First-principles data

rev-vdW-DF2 run on the reaction Ta(CH3)Cl2* → Ta(CH3)Cl* + Cl* on Al-terminated Al3Ta(110) finished: transition-state Ta–Cl bond length for the bond being broken = 4.10 Å, transition-state imaginary-mode wavenumber with immobile slab atoms, sign dropped = 35 cm⁻¹, net adsorbate charge at the transition state from Bader analysis = -1.81 e, ΔE_ZPE‡ for the forward reaction = -0.04 eV